Task: estimate the GGA-PBE result for the (100) surface of VNbO4 (space group I-4m2) (7.8 Å film).
Answer: mean NN distance 1.909 Å, slab thickness between the outermost nuclei 6.316 Å and min. internuclear distance 1.807 Å

Q: What does optB86b-vdW give for a (110)-oriented B2 KI surface (15.4 Å film)?
A: The electron affinity (EA) is 2.2 eV.
Experiment gives KI (Fm-3m) an electron affinity of 1.1 eV.

Q: What does LDA (VWN) give for Hf3Zr2N5 (space group C2/m)?
A: The DOS within ~0.4 eV of E_F is 0.311 states/eV per atom.

Task: estimate the HSE result for a (100)-oriented SnSi2Ge3 surface (space group I-4m2) (4.0 Å film, hydrogen-capped).
Answer: electron affinity (EA) 2.9 eV

Task: estimate the WC result for a slab model of the (001) surface of PtAl (about 10 Å thick, with Ga for the outermost Al).
Answer: vacuum work function 4.7 eV

Q: What does SCAN give for TiCrB4 (space group P6/mmm)?
A: The DOS within ~0.4 eV of E_F is 0.316 states/eV per atom, the degree of spin polarisation around E_F is 59.57 % and the largest on-site spin moment is 2.304 μB.

Q: What does HSE06@PBE give for the (11-20) surface of InGaAl2N4 (space group P3m1) (4.9 Å film)?
A: The calculated E_g (direct) is 2.079 eV.

Task: estimate the PET-OMat-S (machine-learned potential) result for PtCu (space group P4mm).
Answer: mean atomic volume 14 Å3/atom

Task: estimate the GGA-PBE result for Si4Ge2CSn (space group Cm).
Answer: E_f 0.3 eV atom⁻¹

Task: estimate the GGA-PBEsol result for a slab model of the (100) surface of SnGeO4 (about 10 Å thick ({110} on the underlying tetragonal axes)).
Answer: cell length a 3.060 Å, b-axis length 6.562 Å, mean NN distance 1.913 Å and out-of-plane distance between the outermost atoms 9.148 Å

Task: estimate the PET-OMAD-S (machine-learned potential) result for a (110)-oriented ZnCdO2 surface (space group P4/mmm) (4.5 Å film).
Answer: surface formation energy 0.5 J m⁻²

Task: estimate the r²SCAN+rVV10 result for IrO2 (space group P42/mnm).
Answer: DOS within ~0.4 eV of E_F 0.463 states/eV per atom